Calculated properties

amorphous In-Ga-Zn oxide (In:Ga:Zn = 1:1:2), H atom (neighbours Zn at 1.77 Å (which has 3 O), In at 1.93 Å (4 O); nearest O at 2.65 and 2.70 Å) at an O vacancy holding one H (charge 0; as H on metal; the missing O was bonded to 2 In and 2 Zn; nearest metals In at 2.0 Å, Zn at 2.1 Å, In at 2.2 Å, Zn at 2.2 Å and Zn at 3.5 Å) / LAK on r2SCAN geometries (remark: not checked against measurements; a learned potential made the glass; this form is never the stable one in HSE06) / isotropic ¹H hyperfine coupling 100 MHz / principal ¹H hyperfine value (smallest in size) 95.0 MHz / principal ¹H hyperfine value (middle in size) 96.0 MHz / principal ¹H hyperfine value (largest in size) 109 MHz
low-density amorphous InGaZnO$_4$ (4.75 g/cm³), H atom (neighbours In at 1.90 Å (which has 5 O), In at 1.97 Å (3 O); nearest O at 2.65 and 2.88 Å) at an O vacancy holding one H (charge 0; as H on metal; the missing O was bonded to 2 In and 1 Zn; nearest metals In at 1.6 Å, Zn at 2.4 Å, In at 2.4 Å, Ga at 3.0 Å and In at 3.7 Å) / LAK on r2SCAN geometries (remark: not checked against measurements; a learned potential made the glass; it may ionize in a larger cell; this form is never the stable one in HSE06) / isotropic ¹H hyperfine coupling 176 MHz / principal ¹H hyperfine value (smallest in size) 170 MHz / principal ¹H hyperfine value (middle in size) 172 MHz / principal ¹H hyperfine value (largest in size) 187 MHz